DFT results

r²SCAN gives Sc3IrGa2AlGe2 (Amm2, No. 38) an elastic tensor component C11 of 223 GPa, an elastic tensor component C12 of 74.2 GPa, an elastic tensor component C13 of 73.4 GPa, an elastic tensor component C22 of 195 GPa, an elastic tensor component C23 of 62.0 GPa and an elastic tensor component C33 of 193 GPa.
r²SCAN+U predicts that Bi2CoRhO6 (P21/c) has an elastic tensor component C11 of 205 GPa, an elastic tensor component C12 of 90.8 GPa, an elastic tensor component C13 of 64.6 GPa, an elastic tensor component C22 of 189 GPa, an elastic tensor component C23 of 95.5 GPa and an elastic tensor component C33 of 176 GPa.
r²SCAN gives BaHo2O4 (Pnma, No. 62) an elastic tensor component C44 of 65.7 GPa, an elastic tensor component C55 of 64.4 GPa and an elastic tensor component C66 of 59.8 GPa.
r²SCAN gives Sr2MnPd3Ge4 (P-4m2) an elastic tensor component C11 of 134 GPa, an elastic tensor component C12 of 42.5 GPa, an elastic tensor component C13 of 74.1 GPa, an elastic tensor component C33 of 118 GPa, an elastic tensor component C44 of 43.0 GPa and an elastic tensor component C66 of 24.0 GPa.
r²SCAN predicts that ZrMnAl (Imma, No. 74) has an elastic tensor component C44 of 90.2 GPa, an elastic tensor component C55 of 85.6 GPa and an elastic tensor component C66 of 83.3 GPa.
r²SCAN+rVV10 predicts that C16H8O8Th (C2/c, No. 15) has an elastic tensor component C44 of 3.4 GPa, an elastic tensor component C55 of 14.7 GPa, an elastic tensor component C66 of 21.1 GPa, an elastic tensor component C15 of 5.4 GPa, an elastic tensor component C25 of 0.0 GPa and an elastic tensor component C35 of -2.7 GPa.
r²SCAN+rVV10 predicts that antiperovskite Sr3SbN (Pm-3m, No. 221) has an elastic tensor component C11 of 114 GPa, an elastic tensor component C12 of 21.0 GPa and an elastic tensor component C44 of 40.8 GPa.
r²SCAN+rVV10 predicts that Ba3Au2As4 (C2/m) has an elastic tensor component C11 of 84.2 GPa, an elastic tensor component C12 of 32.9 GPa, an elastic tensor component C13 of 27.7 GPa, an elastic tensor component C22 of 139 GPa, an elastic tensor component C23 of 28.9 GPa and an elastic tensor component C33 of 85.4 GPa.
r²SCAN gives AcH3F6 (R3m, No. 160) an elastic tensor component C11 of 77.9 GPa, an elastic tensor component C12 of 36.0 GPa, an elastic tensor component C13 of 42.8 GPa, an elastic tensor component C33 of 91.5 GPa, an elastic tensor component C44 of 8.9 GPa and an elastic tensor component C14 of -12.2 GPa.
r²SCAN gives Au3InBi (P21/m, No. 11) (remark: elastically unstable) an elastic tensor component C44 of -9.8 GPa, an elastic tensor component C55 of 20.7 GPa, an elastic tensor component C66 of -2.3 GPa, an elastic tensor component C15 of -7.0 GPa, an elastic tensor component C25 of 6.9 GPa and an elastic tensor component C35 of 7.1 GPa.
r²SCAN predicts that CaAg2TiF8 (P2/m, No. 10) has an elastic tensor component C44 of 11.0 GPa, an elastic tensor component C55 of 17.3 GPa, an elastic tensor component C66 of 14.9 GPa, an elastic tensor component C15 of -7.1 GPa, an elastic tensor component C25 of -0.8 GPa and an elastic tensor component C35 of -3.6 GPa.
r²SCAN gives Sc5SbSe5 (C2/m, No. 12) an elastic tensor component C46 of -0.9 GPa.
r²SCAN+U predicts that Cr5(PO4)4 (P-1, No. 2) has an elastic tensor component C44 of 43.1 GPa, an elastic tensor component C55 of 49.9 GPa, an elastic tensor component C66 of 59.1 GPa, an elastic tensor component C14 of 14.6 GPa, an elastic tensor component C15 of -19.5 GPa and an elastic tensor component C16 of -9.8 GPa.
r²SCAN+U predicts that V2O(BO3) (P21/c, No. 14) has an elastic tensor component C44 of 103 GPa, an elastic tensor component C55 of 43.4 GPa, an elastic tensor component C66 of 45.8 GPa, an elastic tensor component C15 of -0.1 GPa, an elastic tensor component C25 of -3.1 GPa and an elastic tensor component C35 of 4.8 GPa.
r²SCAN predicts that Cu2SnF8 (C2/m, No. 12) has an elastic tensor component C46 of 3.5 GPa.
r²SCAN gives Y5ScP6 (C2/m, No. 12) an elastic tensor component C11 of 172 GPa, an elastic tensor component C12 of 44.6 GPa, an elastic tensor component C13 of 56.2 GPa, an elastic tensor component C22 of 173 GPa, an elastic tensor component C23 of 56.4 GPa and an elastic tensor component C33 of 161 GPa.